First-principles data

a 5-layer stack of WS2 in AbA BcB CbC BcB CaC stacking, sites lettered from the bottom, anions in capitals | DFT-LDA (remark: not checked against measurements; the LDA lacks long-range dispersion) | interlayer binding energy Eb per interface: 12.38 meV/Å²